Calculated properties

Mn(001) surface [Fm-3m, No. 225], 10.5 Å film by LDA (remark: doubtful) → work function Φ 4.97 eV [experimental value: Mn (I-43m): work function = 3.8 eV (photoelectric)]
In5P2Sb3 [Imm2, No. 44] by PET-MAD-S 1.6 (machine-learned potential) → Θ_D (elastic) 222.3 K
Al3GaN4 [P3m1, No. 156] by PBE → enthalpy of formation -1.17 eV atom⁻¹
Al4NiCo2Ir [Pmm2, No. 25], neutral aluminum vacancy (next to 2 Co, 4 Ir and 2 Ni), 32-atom cell by PBEsol → average outward displacement of the defect's nearest neighbors -0.024 Å, greatest distance moved by any host atom 0.047 Å